Within scalar-relativistic MP2, an isolated neutral Al–Ba atom pair (lowest electronic state found, relative to the separated-atom limit) (remark: not checked against measurements) is found to have an interaction energy (1.3 Å apart) of 51.79 eV, an interaction energy (1.4 Å apart) of 36.61 eV, an interaction energy (1.5 Å apart) of 25.80 eV, an interaction energy (1.6 Å apart) of 18.20 eV, an interaction energy (1.8 Å apart) of 9.192 eV and an interaction energy (2 Å apart) of 4.725 eV.
Within scalar-relativistic r2SCAN, an isolated neutral Be–Si atom pair (lowest electronic state found, relative to the separated-atom limit) (remark: not checked against measurements) is found to have an interaction energy (2 Å apart) of -1.797 eV.
Within scalar-relativistic PBE0, an isolated neutral Fe–Ta atom pair (lowest electronic state found, relative to the separated-atom limit) (remark: not checked against measurements) is found to have an interaction energy (0.7 Å apart) of 672.9 eV, an interaction energy (0.8 Å apart) of 370.2 eV and an interaction energy (0.9 Å apart) of 209.0 eV.
an isolated neutral Kr–Ru atom pair (lowest electronic state found, relative to the separated-atom limit) was studied in scalar-relativistic PBE0 (remark: not checked against measurements), where its interaction energy (0.3 Å apart) equals 9723.1 eV, its interaction energy (0.4 Å apart) equals 4604.2 eV, its interaction energy (0.45 Å apart) equals 3296.0 eV, its interaction energy (0.5 Å apart) equals 2347.6 eV, its interaction energy (0.6 Å apart) equals 1284.8 eV and its interaction energy (0.7 Å apart) equals 766.3 eV.
an isolated pair of neutral Kr and Lu atoms (lowest electronic state found, relative to the separate atoms) was studied in scalar-relativistic LDA (remark: not checked against measurements), where its interaction energy (0.35 Å apart) equals 8737.1 eV, its interaction energy (0.4 Å apart) equals 5945.4 eV, its interaction energy (0.45 Å apart) equals 4185.6 eV, its interaction energy (0.5 Å apart) equals 3012.9 eV, its interaction energy (0.6 Å apart) equals 1584.0 eV and its interaction energy (0.7 Å apart) equals 882.0 eV.
Within scalar-relativistic ωB97M-V, an isolated neutral F–Zn atom pair (lowest electronic state found, relative to the separated-atom limit) (remark: not checked against measurements) is found to have an interaction energy (0.15 Å apart) of 9159.4 eV, an interaction energy (0.2 Å apart) of 5203.8 eV, an interaction energy (0.25 Å apart) of 3277.8 eV, an interaction energy (0.3 Å apart) of 2213.1 eV, an interaction energy (0.35 Å apart) of 1492.7 eV and an interaction energy (0.4 Å apart) of 1023.4 eV.
an isolated neutral S–Re atom pair (lowest electronic state found, relative to the separated-atom limit) was studied in scalar-relativistic CCSD(T) (remark: not checked against measurements; lacks spin-orbit coupling, which matters here), where its interaction energy (1.6 Å apart) equals 3.418 eV, its interaction energy (1.8 Å apart) equals -1.695 eV and its interaction energy (2 Å apart) equals -3.203 eV.
an isolated neutral Xe–Ta atom pair (lowest electronic state found, relative to the separated-atom limit) was studied in scalar-relativistic MP2 (remark: not checked against measurements; lacks spin-orbit coupling, which matters here), where its interaction energy (3.25 Å apart) equals 0.049 eV and its interaction energy (3.5 Å apart) equals -0.010 eV.